At the PBEsol (partly with r2SCAN force constants) + T-matrix and Boltzmann transport level, Si on Al's site in zinc-blende AlP (F-43m) (charge +1, no free-carrier scattering, 1e20 defects/cm³) (remark: the same calculation in r2SCAN missed its lab check on dopants that give free carriers; the defect's scattering is probably a little low) shows a phonon thermal conductivity at 300 K with defect-induced force-constant changes but no mass difference of 72.3 W/m·K. At the PBEsol (partly with r2SCAN force constants) + T-matrix and Boltzmann transport level, sodium replacing gallium in alpha-Ga$_2$O$_3$ (charge -2, no free-carrier scattering, 1e20 defects/cm³, averaged over directions) (remark: the same calculation in r2SCAN missed its lab check on dopants that give free carriers) shows a LTC at 300 K with the defect modelled solely by its mass difference ΔM of 14.9 W/m·K. According to PBEsol (partly with r2SCAN force constants) + T-matrix and Boltzmann transport, Gd on Al's site in wurtzite AlN (P63mc) (neutral, 1e20 defects/cm³, averaged over directions) (remark: the same calculation in r2SCAN missed its lab check) has a lattice thermal conductivity at 300 K with a boundary scattering length of 20 nm of 27.8 W/m·K, a lattice thermal conductivity at 300 K with a boundary scattering length of 100 nm of 55.2 W/m·K and a lattice thermal conductivity at 300 K with a boundary scattering length of 1000 nm of 78.8 W/m·K. At the r2SCAN + T-matrix and Boltzmann transport level, Ta on Ga's site in wurtzite GaN (P63mc) (charge +2, no free-carrier scattering, averaged over directions) (remark: this method missed its lab check on dopants that give free carriers; the defect's scattering is probably a little low) shows a lattice thermal conductivity κ$_L$ (300 K, 1e17 defects/cm³) of 240 W/m·K, a phononic thermal conductivity at 300 K with 1 × 10¹⁸ defects per cubic centimeter of 235 W/m·K, a κ$_{lat}$(300 K) at a defect concentration of 1×10¹⁹ cm⁻³ of 198 W/m·K, a κ$_L$ at 300 K with 1 × 10²⁰ defects/cm³ of 101 W/m·K and a lattice part of the thermal conductivity at 300 K with 1 × 10²¹ defects per cm³ of 33.7 W/m·K. At the HSE06 (partly with r2SCAN force constants) + T-matrix and Boltzmann transport level, yttrium replacing silicon in beta-Si$_3$N$_4$ (charge -1, no free-carrier scattering, averaged over directions) (remark: the same calculation in r2SCAN missed its lab check on dopants that give free carriers; the defect's scattering is probably a little low; this method makes the pure crystal's conductivity far too high) shows a lattice thermal conductivity κ$_L$ (300 K, 1e17 defects/cm³) of 203 W/m·K, a phononic thermal conductivity at 300 K with 1 × 10¹⁸ defects per cubic centimeter of 190 W/m·K, a κ$_{lat}$(300 K) at a defect concentration of 1×10¹⁹ cm⁻³ of 135 W/m·K and a κ$_L$ at 300 K with 1 × 10²⁰ defects/cm³ of 55.0 W/m·K. According to HSE06 (partly with r2SCAN force constants) + T-matrix and Boltzmann transport, rhodium replacing silicon in 4H-SiC (4H polytype, hexagonal (h) Si site, charge +1, no free-carrier scattering, 1e20 defects/cm³) (remark: the same calculation in r2SCAN missed its lab check on dopants that give free carriers; the defect's scattering is probably a little low; from a small supercell, whose images affect the defect strongly) has a phonon thermal conductivity normal to the c-axis at 300 K of 189 W/m·K and a lattice contribution to the thermal conductivity in the c direction at 300 K of 165 W/m·K. At the r2SCAN + T-matrix and Boltzmann transport level, silicon replacing phosphorus in zincblende BP (charge -1, no free-carrier scattering, 1e20 defects/cm³) (remark: this method missed its lab check on dopants that give free carriers; the change in the bonds probably reaches beyond the atoms calculated) shows a lattice thermal conductivity at 300 K with a boundary scattering length of 20 nm of 33.5 W/m·K, a lattice thermal conductivity at 300 K with a boundary scattering length of 100 nm of 101 W/m·K and a lattice thermal conductivity at 300 K with a boundary scattering length of 1000 nm of 254 W/m·K. According to r2SCAN + T-matrix and Boltzmann transport, F on As's site in zinc-blende InAs (F-43m) (neutral, F relaxed off the site, like an interstitial beside a vacancy, 1e20 defects/cm³) (remark: this method missed its lab check; the host's gap nearly or wholly closes in this functional; rough, as a distortion around the defect is nearly unstable) has a lattice thermal conductivity at 300 K with a boundary scattering length of 20 nm of 2.25 W/m·K, a lattice thermal conductivity at 300 K with a boundary scattering length of 100 nm of 3.67 W/m·K and a lattice thermal conductivity at 300 K with a boundary scattering length of 1000 nm of 5.67 W/m·K. At the r2SCAN + T-matrix and Boltzmann transport level, Cu on C's site in C (Fd-3m) (charge -1, 2 unpaired electrons, no free-carrier scattering) (remark: this method missed its lab check on dopants that give free carriers; leaves out scattering by the defect's spin or reorientation; rough, as its spin state depends on the k-points) shows a lattice thermal conductivity κ$_L$ (300 K, 1e17 defects/cm³) of 2300 W/m·K, a phononic thermal conductivity at 300 K with 1 × 10¹⁸ defects per cubic centimeter of 2060 W/m·K, a κ$_{lat}$(300 K) at a defect concentration of 1×10¹⁹ cm⁻³ of 1290 W/m·K and a κ$_L$ at 300 K with 1 × 10²⁰ defects/cm³ of 425 W/m·K. According to r2SCAN + T-matrix and Boltzmann transport, lead replacing silicon in zincblende GeSi (F$\bar{4}$3m, #216) (ordered model, neutral, 1e20 defects/cm³) (remark: this method missed its lab check; the real, disordered material conducts heat much less well) has a LTC at 300 K with the defect modelled solely by its mass difference ΔM of 39.9 W/m·K and a phonon thermal conductivity at 300 K with defect-induced force-constant changes but no mass difference of 86.9 W/m·K. At the r2SCAN + T-matrix and Boltzmann transport level, Sc on Si's site in diamond cubic Si (Fd-3m) (charge +1, Sc relaxed off the site, no free-carrier scattering) (remark: this method missed its lab check on dopants that give free carriers; rough, as it's largely extrapolated to long waves; rough, as its electronic state depends on the k-points; rough, as an atom is too loosely held to be harmonic; sensitive to a small gap between the defect's levels) shows a lattice part of the thermal conductivity at 300 K with 1 × 10²¹ defects per cm³ of 17.7 W/m·K. According to HSE06 (partly with r2SCAN force constants) + T-matrix and Boltzmann transport, an oxygen interstitial in zincblende GaAs (charge -2, no free-carrier scattering, 1e20 defects/cm³) (remark: the same calculation in r2SCAN missed its lab check on dopants that give free carriers; the defect's scattering is probably a little low) has a lattice thermal conductivity at 300 K with a boundary scattering length of 20 nm of 5.06 W/m·K, a lattice thermal conductivity at 300 K with a boundary scattering length of 100 nm of 9.29 W/m·K and a lattice thermal conductivity at 300 K with a boundary scattering length of 1000 nm of 16.0 W/m·K.